Calculated properties

Crystal  Space group  Case  Method  Spectral reflectance at 589 nm [%]  Index of refraction at 589 nm  Extinction coefficient κ (λ = 589 nm)  Index of refraction at 193 nm  Extinction coefficient κ (λ = 193 nm)
Mo<sub>3</sub>Ta<sub>4</sub>  #139  +2% strain applied along the [100] axis  DFT-PBEsol  56.91  3.491  3.498  1.036  3.103